DFT results

The reaction GeH3SiH3(g) → GeH2SiH3* + H* (dissociative adsorption) at facing atoms of two dimer rows (bare Si and bare Si) on clean Si(001)-2×1 (2.36 nm² cell) was studied in r2SCAN+rVV10, where its zero-point energy correction to the adsorption energy before reaction equals 0.01 eV.